diamond cubic silicon in Fd3̄m, Bi-S pair (Bi_Si–S_Si), charge 0, spin 1/2, about Cs symmetry, nucleus: Si with 1 S at 2.30 Å and 3 Si at 2.33 to 2.36 Å, 4.0 Å from the atom with the most spin by DD-PBE0 on HSE06 geometries (remark: probably depends on the cell's size; the isotropic part lacks core polarization) → ²⁹Si Fermi contact term -14.7 MHz, anisotropic HF interaction constant b for ²⁹Si (defined by A∥ = a + 2b) -7.91 MHz
4H-silicon carbide, Hg dopant on a Si site (Hg_Si), 4H polytype, charge 0, spin 1, on the hexagonal site of Si, about Cs symmetry, nucleus: Si with 4 C at 1.86 to 1.89 Å, 3.8 Å from the atom with the most spin, mean of 2 alike by DD-PBE0 on HSE06 geometries (remark: rough, as it's sensitive to the k-mesh; the isotropic part lacks core polarization) → ²⁹Si Fermi contact term 10.7 MHz, anisotropic HF interaction constant b for ²⁹Si (defined by A∥ = a + 2b) -0.70 MHz
cubic Y2O3 in Ia-3, Si on Y's site next to a vacancy of O, charge 0, spin 1/2, on the Y site with 6 O at a mean 2.28 Å, about C1 symmetry, nucleus: Si with 2 O at 1.68 to 1.69 Å, part of the defect and with the most spin by r²SCAN on HSE06 geometries (remark: this charge is never the stable one; the isotropic part lacks core polarization) → ²⁹Si Fermi contact term -14.9 MHz, anisotropic HF interaction constant b for ²⁹Si (defined by A∥ = a + 2b) -47.4 MHz
beta-Si3N4 in P63/m, Si on N's site next to Si on N's site, charge +1, spin 1/2, on the N site with 3 Si at a mean 1.73 Å and the N site with 3 Si at a mean 1.73 Å, about C3 symmetry, nucleus: Si with 4 Si at 2.20 to 2.43 Å, part of the defect and with the most spin by r²SCAN on HSE06 geometries (remark: this charge is never the stable one; the isotropic part lacks core polarization) → ²⁹Si Fermi contact term -56.5 MHz, anisotropic HF interaction constant b for ²⁹Si (defined by A∥ = a + 2b) -42.2 MHz
Si₂N₂O (disilicon dinitride oxide) in Cmc2₁, B-O pair (B_Si–O_N), charge +1, spin 1/2, about C1 symmetry, nucleus: Si with 1 O at 1.60 Å and 3 N at 1.69 to 1.82 Å, 1.82 Å from the atom with the most spin by r²SCAN on HSE06 geometries (remark: the isotropic part lacks core polarization) → ²⁹Si Fermi contact term 22.2 MHz, anisotropic HF interaction constant b for ²⁹Si (defined by A∥ = a + 2b) 0.31 MHz
zinc-blende Si₀.₅Ge₀.₅ in F4̄3m, B-F pair (B_Si–Fᵢ), an ordered alloy, charge -1, spin 1/2, about C3v symmetry, nucleus: Si with 4 Ge at 2.40 to 2.41 Å, 3.83 Å from the atom with the most spin, mean of 3 alike by PBEsol on HSE06 geometries (remark: this charge is never the stable one; probably depends on the cell's size; rough, as it's sensitive to the k-mesh; the isotropic part lacks core polarization) → ²⁹Si Fermi contact term -9.35 MHz, anisotropic HF interaction constant b for ²⁹Si (defined by A∥ = a + 2b) 0.10 MHz
ZrSiO₄ (zirconium orthosilicate) in I4₁/amd, La-H pair (La_Zr–Hᵢ), charge +1, spin 1/2, about C1 symmetry, nucleus: Si with 4 O at 1.60 to 1.68 Å, 1.68 Å from the atom with the most spin by DD-PBE0 on HSE06 geometries (remark: this charge is never the stable one; the isotropic part lacks core polarization) → ²⁹Si Fermi contact term 18.8 MHz, anisotropic HF interaction constant b for ²⁹Si (defined by A∥ = a + 2b) -0.80 MHz
HfSiO4 in I41/amd, Ti on Hf's site next to a vacancy of Hf, charge -1, spin 1/2, about C1 symmetry, nucleus: Si with 4 O at 1.61 to 1.69 Å, 1.69 Å from the atom with the most spin by DD-PBE0 on HSE06 geometries (remark: this charge is never the stable one; the isotropic part lacks core polarization) → ²⁹Si Fermi contact term 32.9 MHz, anisotropic HF interaction constant b for ²⁹Si (defined by A∥ = a + 2b) -1.06 MHz